Computed values

crystal & system & method & remark & work function φ [eV] \\
\hline
TaNbS2Se2 & sheet, +2% uniaxial strain along a shortest lattice vector & r2SCAN & - & 5.07 \\
NbSn$_3$S$_4$Se$_4$ & free-standing 2D crystal & SCAN & doubtful & 5.55 \\
ordered W$_{0.25}$Mo$_{0.75}$Se$_3$ & free-standing 2D crystal & revPBE & - & 4.69 \\
MoReS$_4$ & free-standing 2D crystal & PBE & - & 4.50 \\
indium(III) telluride & free-standing 2D crystal & revPBE & - & 5.34 \\
CrSSe & sheet & PBE & doubtful & 5.56 \\
iron(II) bromide & free-standing 2D crystal, at the lattice parameters of FeCl$_2$ & LDA & - & 5.28 \\
VTe2 & sheet & PBEsol & - & 4.65 \\
Ga$_2$SeTe$_2$ & free-standing 2D crystal & HSEsol & doubtful: this k-mesh is coarse for a metal & 5.24 \\
TaSnS$_4$ & free-standing 2D crystal, in-plane strain: +3%, biaxial & PBEsol & - & 5.68 \\
tantalum ditelluride & free-standing 2D crystal & r2SCAN & - & 5.03 \\
ZrSnTe$_4$ & free-standing 2D crystal, in-plane strain: +2%, biaxial & PBE & - & 5.40 \\
Fe$_2$S$_2$Se & free-standing 2D crystal & PBE & not the ground state & 5.09 \\
copper(II) bromide & free-standing 2D crystal & MS2 & - & 6.00 \\
TiSeTe & sheet & PBE & doubtful & 4.82 \\
Sn2VSe6 & sheet, +3% biaxial strain in its plane & PBEsol & - & 5.80 \\
TaSe2 & sheet & LDA & - & 4.94 \\
vanadium disulfide & free-standing 2D crystal, in-plane uniaxial ε = +3%, ⊥ shortest lattice translation & LDA & - & 6.16 \\
GeGaSbTe$_4$ & free-standing 2D crystal & r2SCAN & doubtful & 4.45 \\
AuP & free-standing 2D crystal & r2SCAN & - & 4.76 \\
TiSnSe$_4$ & free-standing 2D crystal, in-plane strain: +1.6%, biaxial & PBE & - & 5.81 \\
LaZrBr$_2$ & free-standing 2D crystal, in-plane strain: +1.2%, biaxial & r2SCAN & doubtful & 4.33 \\
V$_2$SiO$_2$ & free-standing 2D crystal & RPBE & doubtful & 5.25 \\
PbTiSe3 & sheet & rev-vdW-DF2 & doubtful & 5.86 \\